formula, space group, case, theory, calculated band gap [eV]
sodium lanthanum titanium oxide (NaLaTi2O6), "P4/mmm, #123", at 10 GPa, B3LYP, 3.86
HfAu5 intermetallic, "Cmmm, #65", on the lattice of HfRh5, HSE, 0.00
ordered TiI2.5Br0.5, "Amm2, #38", "+3% biaxial strain in the (001) plane, other dimensions held", PBEsol+DMFT, 0.00
CS2, P42/mnm, at 6 GPa, r2SCAN+D3(BJ), 1.88
palmierite-type Ba3Nb2O8, -, -, HSE, 6.17
Li3SbS4, "I4/mmm, #139", -, WC, 0.00
Li2HgGeS2Se2, Fmm2, -1% biaxial strain in the (001) plane, LDA, 1.03
RbCl3, R-3m, -, GW (G0W0 from PBE), 5.84